triclinic CaCuC₂O₆ in P1̄, no. 2 was studied in r2SCAN shifted to the HSE06 gap, where its absorption threshold for vertical transitions at α = 1 μm⁻¹ equals 4.11 eV, its calculated optical absorption onset relative to Eg equals 0.29 eV, its absorption threshold for vertical transitions at α = 10 μm⁻¹ equals 4.81 eV, its 589 nm absorption coefficient due to k-conserving transitions equals 0.00 per μm and its ideal solar conversion efficiency of a 0.5 micron thick PV cell without phonon-assisted absorption equals 0.0 %.

monoclinic C₈H₂₀N₄P₂S₂ in P2₁/c, no. 14 was studied in r2SCAN+rVV10 shifted to the HSE06 gap, where its absorption threshold for vertical transitions at α = 1 μm⁻¹ equals 3.89 eV, its calculated optical absorption onset relative to Eg equals 0.05 eV, its absorption threshold for vertical transitions at α = 10 μm⁻¹ equals 3.90 eV, its 589 nm absorption coefficient due to k-conserving transitions equals 0.00 per μm and its ideal solar conversion efficiency of a 0.5 micron thick PV cell without phonon-assisted absorption equals 0.1 %.

Nb15MoO40F in C2 was studied in r2SCAN shifted to the HSE06 gap, where its absorption threshold for vertical transitions at α = 1 μm⁻¹ equals 4.07 eV, its calculated optical absorption onset relative to Eg equals 0.77 eV, its absorption threshold for vertical transitions at α = 10 μm⁻¹ equals 4.41 eV, its 589 nm absorption coefficient due to k-conserving transitions equals 0.00 per μm and its ideal solar conversion efficiency of a 0.5 micron thick PV cell without phonon-assisted absorption equals 0.1 %.

Within r2SCAN+rVV10 shifted to the HSE06 gap, triclinic C₁₄H₁₂MnN₂O₄S in P1̄, no. 2 is found to have an absorption threshold for vertical transitions at α = 1 μm⁻¹ of 3.10 eV, a calculated optical absorption onset relative to Eg of 0.07 eV, an absorption threshold for vertical transitions at α = 10 μm⁻¹ of 4.78 eV, a 589 nm absorption coefficient due to k-conserving transitions of 0.00 per μm and an ideal solar conversion efficiency of a 0.5 micron thick PV cell without phonon-assisted absorption of 1.6 %.

triclinic CaMn₂P₄O₁₄ in P1, no. 1 was studied in r2SCAN+U shifted to the HSE06 gap, where its absorption threshold for vertical transitions at α = 1 μm⁻¹ equals 3.11 eV, its calculated optical absorption onset relative to Eg equals 0.21 eV, its absorption threshold for vertical transitions at α = 10 μm⁻¹ equals 3.69 eV, its 589 nm absorption coefficient due to k-conserving transitions equals 0.00 per μm and its ideal solar conversion efficiency of a 0.5 micron thick PV cell without phonon-assisted absorption equals 3.1 %.

Within r2SCAN shifted to the HSE06 gap, triclinic Na₂PdS₂O₈ in P1̄, no. 2 is found to have an absorption threshold for vertical transitions at α = 1 μm⁻¹ of 4.00 eV, a calculated optical absorption onset relative to Eg of 0.21 eV, an absorption threshold for vertical transitions at α = 10 μm⁻¹ of 4.10 eV, a 589 nm absorption coefficient due to k-conserving transitions of 0.00 per μm and an ideal solar conversion efficiency of a 0.5 micron thick PV cell without phonon-assisted absorption of 0.1 %.

Within r2SCAN+rVV10 shifted to the HSE06 gap, monoclinic UBa₃Rb₂S₆ in C2/m, no. 12 is found to have an absorption threshold for vertical transitions at α = 1 μm⁻¹ of 3.04 eV, a calculated optical absorption onset relative to Eg of 0.23 eV, an absorption threshold for vertical transitions at α = 10 μm⁻¹ of 4.29 eV, a 589 nm absorption coefficient due to k-conserving transitions of 0.00 per μm and an ideal solar conversion efficiency of a 0.5 micron thick PV cell without phonon-assisted absorption of 3.0 %.

Within r2SCAN+rVV10 shifted to the HSE06 gap, C32H22F10N2O6 in P-1 is found to have an absorption threshold for vertical transitions at α = 1 μm⁻¹ of 3.57 eV, a calculated optical absorption onset relative to Eg of 0.04 eV, an absorption threshold for vertical transitions at α = 10 μm⁻¹ of 3.57 eV, a 589 nm absorption coefficient due to k-conserving transitions of 0.00 per μm and an ideal solar conversion efficiency of a 0.5 micron thick PV cell without phonon-assisted absorption of 0.9 %.